Calculated properties

rhombohedral Mg4ZnSe5 (space group R3m), [1-100] axis strained uniaxially by -1.5% by SevenNet-l3i5 (machine-learned potential) → E(ε) − E(0) 0.889 meV atom⁻¹, uniaxial stress (+ tensile, − compressive) -0.700 GPa